First-principles data

When TaNb₂Mn (Immm) is calculated with r2SCAN+rVV10, the volume per atom is 16 Å^3/atom. When MnInAl₂ (I4/mmm) is calculated with r2SCAN (remark: doubtful), the volume per atom is 17 Å^3/atom.